Computed values

According to HISS, Al on Zn's site next to a vacancy of O in InGaZnO4 (P2/m) (with its cations ordered, on the O site with 2 Ga + 2 Zn neighbours at a mean 2.03 Å, net spin 1 μB at charge +2 and 0 μB at charge +1, in a metastable form at charge +2) (remark: one charge is never the lowest (negative U); the pair isn't bound at some charges) has a mass-weighted lattice relaxation ΔQ between the +2 and +1 charge states of 5.29 amu^½ Å and a maximum atomic displacement between charge states +2 and +1 of 0.29 angstrom.

At the DFT (r2SCAN) level, an interstitial Rh atom (Rhᵢ) in beta-silicon nitride (P6₃/m, hexagonal) (N↑ − N↓ equivalent to 1 μB at q = +2 and 2 μB at q = +1) shows a mass-weighted lattice relaxation ΔQ between the +2 and +1 charge states of 1.47 amu^½ Å and a maximum atomic displacement between charge states +2 and +1 of 0.16 angstrom.

At the hybrid DFT (HSE06) level, Zr on Hf's site next to a vacancy of O in monoclinic HfO2 (P21/c) (on the O site with 3 Hf neighbours at a mean 2.08 Å, net spin 1 μB at charge +1 and 0 μB at charge 0, in a metastable form at charge 0) shows a mass-weighted lattice relaxation ΔQ between the +1 and 0 charge states of 3.12 amu^½ Å and a maximum atomic displacement between charge states +1 and 0 of 0.17 angstrom.

According to DD-r2SCAN, an interstitial W atom (Wᵢ) in hexagonal gallium nitride (total spin moment of 2 μB in the +2 charge state and 1 μB in the +1 charge state, with a metastable structure in the +2 charge state) has a mass-weighted lattice relaxation ΔQ between the +2 and +1 charge states of 8.42 amu^½ Å and a maximum atomic displacement between charge states +2 and +1 of 0.48 angstrom.

At the hybrid DFT (HSE06) level, a vacancy of O in monoclinic ZrO2 (P21/c) (on the O site with 3 Zr neighbours at a mean 2.09 Å, net spin 0 μB at charge +2 and 1 μB at charge +1) shows a mass-weighted lattice relaxation ΔQ between the +2 and +1 charge states of 2.61 amu^½ Å and a maximum atomic displacement between charge states +2 and +1 of 0.21 angstrom.

At the HISS level, O incorporated on the N sublattice (O_N) in zinc-blende boron nitride (N↑ − N↓ equivalent to 0 μB at q = +1 and 1 μB at q = 0) (remark: one charge is never the lowest (negative U)) shows a mass-weighted lattice relaxation ΔQ between the +1 and 0 charge states of 1.61 amu^½ Å and a maximum atomic displacement between charge states +1 and 0 of 0.35 angstrom.

According to HISS, Pt incorporated on the Hf sublattice (Pt_Hf) in HZO (Pc, monoclinic) (N↑ − N↓ equivalent to 1 μB at q = -3 and 0 μB at q = -4) (remark: it has rearranged away from the named sites; one charge is never the lowest (negative U)) has a mass-weighted lattice relaxation ΔQ between the -3 and -4 charge states of 12.95 amu^½ Å and a maximum atomic displacement between charge states -3 and -4 of 0.84 angstrom.

At the hybrid DFT (HSE06) level, Zn on Si's site next to interstitial H in diamond cubic Si (Fd-3m) (net spin 1 μB at charge 0 and 0 μB at charge -1) shows a mass-weighted lattice relaxation ΔQ between the 0 and -1 charge states of 1.30 amu^½ Å and a maximum atomic displacement between charge states 0 and -1 of 0.08 angstrom.